| compound | symmetry | theory | formation energy [eV per atom] |
|---|---|---|---|
| TiTaAg2 | P4/mmm | PET-OMat-S (machine-learned potential) | 0.22 |